crystal	symmetry	case	method	remark	result
La4N2S3	Pnnm, no. 58	-	hybrid DFT (HSE06)	-	formation energy -2.10 eV/atom
AgVF7	C2/m, no. 12	-	r2SCAN+U	-	density 4.21 g/cm³; energy above competing phases 40 meV/atom
Be2As2O7	Cm, no. 8	-	r2SCAN+rVV10	-	volume 10.7 Å³/atom
Ga4SeS5	Pmm2, no. 25	gap: HSE06, wavelength: 589, thickness: 500	r2SCAN+rVV10 with independent particles and HSE06's gap, where absorption reaches 1 per μm	0.78 eV above the gap	photon energy at which absorption reaches 1 per μm 2.61 eV